First-principles data

crystal, system, functional, remark, result
"freestanding (010) film of orthorhombic TiO₂ (brookite, space group Pbca) with a thickness of 4 cation layers", "indices based on a 9.2 × 5.4 × 5.1 Å unit cell, bare surfaces", one-shot HSE06 on r2SCAN+rVV10 orbitals and geometries, not checked against measurements; one-shot gaps come out too wide in this compound; the k-mesh can miss a band edge, electron affinity referenced to the mean vacuum level of the two surfaces 3.50 eV; calculated bandgap (counting any surface states) 4.90 eV
a free-standing (100) film of 6 cation layers cut from monoclinic (P21/c) HfO2, with 1 × (O added as a peroxide) on each face per 27 Å² cell, r2SCAN+rVV10, not checked against measurements; the k-mesh can miss a band edge, "E_vac − E_CBM(bulk) at the surface with the higher vacuum level 4.49 eV; electron affinity χ of the lower-E_vac face, referenced to the bulk conduction band minimum 3.57 eV"
freestanding (001)-oriented tetragonal Hf₀.₅Zr₀.₅O₂ (P42/nmc) thin film with a thickness of 7 cation layers, "indexing cell: 3.6 × 3.6 × 5.2 Å, cation order: alternating Hf/Zr planes, adsorbates: none", one-shot HSE06 on r2SCAN+rVV10 orbitals and geometries, not checked against measurements; the k-mesh can miss a band edge, "electron affinity (EA) based on the bulk conduction band edge, averaged over the top and bottom surfaces 2.92 eV"
a free-standing (110) film of 8 cation layers cut from monoclinic (P21/c) ZrO2, with 1 × (3 O replaced by 2 N) on each face per 39 Å² cell, one-shot HSE06 on r2SCAN+rVV10 orbitals and geometries, not checked against measurements; the k-mesh can miss a band edge, "electron affinity (EA) based on the bulk conduction band edge, averaged over the top and bottom surfaces 1.31 eV"